Task: estimate the r²SCAN+rVV10 result for Bi5PdBa8 (I-4, no. 82).
Answer: mean Bader basin volume (Ba) 31.1 Å³, mean Bader basin volume (Pd) 44.5 Å³ and mean Bader basin volume (Bi) 56.4 Å³